First-principles data

According to DFT (r2SCAN), the rhombohedral Be₃CoTi₄(101̄0) surface (R3̄m) has a workfunction of 3.76 eV. According to DFT (r2SCAN), the (001) surface of Ti4InAlN2 (Pmmn) has a workfunction of 3.92 eV. According to DFT (r2SCAN), the hexagonal NRuW₂(0001) surface (P6₃/mmc) has a workfunction of 5.48 eV. At the DFT (r2SCAN) level, the monoclinic C₆TiV₅(101̄) surface (C2/m) shows a workfunction of 4.12 eV. At the DFT (r2SCAN) level, the (0001) surface of NaHf2NS2 (P-3m1) shows a workfunction of 2.29 eV. At the DFT (r2SCAN) level, the (211) surface of Y2AuAl (Fm-3m) shows a workfunction of 3.44 eV. At the DFT (r2SCAN) level, the orthorhombic HfSiTa(210) surface (Pnma) shows a workfunction of 4.37 eV. At the DFT (r2SCAN) level, the trigonal In₃Pt₂(011̄1) surface (P3̄m1) shows a workfunction of 4.21 eV.